Ce₃ZrO₈ (C2/m) | r2SCAN | formation enthalpy: -3.68 eV per atom
fluorite-type SiO₂ | PBE | formation enthalpy: -1.51 eV per atom [observed: SiO2 (alpha, P3121): formation enthalpy -3.1471 eV/atom (298 K)]
Ge₂SnN₄ (Pm) | PBEsol | formation enthalpy: -0.01 eV per atom
SnWO5 (Amm2), +1% biaxial strain in the (010) plane | PBEsol | maximum first-shell O–neighbour separation r_max: 2.082 Å | ε_zz (z normal to the (010) plane): -0.546 %
ordered ZnSe₀.₇₅Te₀.₂₅ (P3m1) | PBE | cell volume per atom: 25.0 Å3/atom
2H-CuAlO₂ (P6₃/mmc), +1.2% biaxial strain parallel to (0001) | r2SCAN | calculated E_gap: 2.25 eV
HfZrGe₂O₈ (P2) | LDA | directionally averaged hole effective mass (harmonic mean): 1.616 m₀
ordered InP₀.₅As₀.₅ (P4̄m2) | SevenNet-l3i5 (machine-learned potential) (remark: without LO-TO splitting) | maximum zone-center phonon frequency (no LO-TO splitting): 310 cm⁻¹